Crystal, Space group, System, Method, Minimum B-Al distance [Å], Minimum B-Sc distance [Å], off-centre distance of boron from the closest ideal aluminum site (vacated) [Å], Jump length λ of the boron atom [Å]
ScAl, No. 221, "B_i migration, at the highest saddle for diffusion in three dimensions, B next to 3 Al and 2 Sc, host Al displaced off the lattice sites", r2SCAN meta-GGA, 2.05, 2.36, 1.26, 1.19